Calculated properties

r2SCAN meta-GGA run on Ga1 Mg3 Sn4 in #47, +1% (001) biaxial strain, out-of-plane dimension fixed finished: ⟨dNN⟩ = 3.148 Å, shortest Ga–X distance (X in the first shell) = 3.148 Å, longest Ga bond length in the first coordination shell = 3.246 Å